First-principles data

Within r2SCAN+rVV10 with HSE06 band edges, the hexagonal MoS2(0001)/orthorhombic SrBi2Ta2O9(110) heterointerface is found to have a valence offset (film less substrate) of 1.44 eV and a conduction offset (film less substrate) of -0.850 eV.
a tetragonal TiAl(101)/monoclinic ScNbO4(010) junction was studied in r2SCAN+rVV10, where its shortest distance across equals 1.91 Å and its interface dipole equals 0.524 eV.
a cubic C(111)/rhombohedral NaRhO2(10-14) junction was studied in r2SCAN+rVV10, where its shortest distance across equals 1.43 Å.
Within r²SCAN, orthorhombic GaNbTi2 [Cmcm] (partner: Cu(001), face: (0 1 0)) is found to have a work of adhesion to Cu(001) by r2SCAN of 3.30 J/m², a wetting ratio with Cu(001) by r2SCAN of 0.94 and an energy of the interface with Cu(001) by r2SCAN of 0.57 J/m².
Within r2SCAN+rVV10 with HSE06 band edges, the cubic Mg3NF3(100)/cubic GaAs(110) heterointerface is found to have a valence offset (film less substrate) of -1.80 eV and a conduction offset (film less substrate) of 2.38 eV.
Within r2SCAN+rVV10 with HSE06 band edges, Pm-3m KZnF3(110) on P-4m2 InGaP2(100) [zincblende (110)] is found to have a valence offset (film less substrate) of -3.74 eV and a conduction offset (film less substrate) of 0.858 eV.
rhombohedral InSe(0001) with a trigonal PtSe2(0001) overlayer was studied in r2SCAN+rVV10 with HSE06 band edges (remark: this method failed a lab check: a barrier's change between two metals on one substrate), where its electron barrier equals 0.434 eV and its hole barrier equals 0.690 eV.
Within r2SCAN+rVV10, an orthorhombic CaH2(001)/hexagonal BaAgP(10-12) junction is found to have a work of separation of 0.847 J/m², a shortest distance across of 1.84 Å and an interface dipole of -0.513 eV.
Within r2SCAN+rVV10, a fluorite CaF2(110)/orthorhombic ZnSiN2(010) junction is found to have a work of separation of 1.11 J/m², a shortest distance across of 1.66 Å and an interface dipole of -2.14 eV.
tetragonal AgLaOS(103) with a hexagonal ZrNi3(10-10) overlayer was studied in r2SCAN+rVV10 with HSE06 band edges (remark: this method failed a lab check: a barrier's change between two metals on one substrate), where its electron barrier equals 0.537 eV and its hole barrier equals 1.86 eV.
Within r2SCAN+rVV10, a cubic AlAs(111)B/rhombohedral Bi2Se3(0001) junction, lattice match 2 is found to have a work of separation of 0.269 J/m², a shortest distance across of 3.61 Å and an interface dipole of -0.00221 eV.
1L-WSi2N4/1L-phosphorene was studied in r2SCAN+rVV10 with HSE06 band edges, where its electron barrier from the lower sheet into the upper equals 0.851 eV.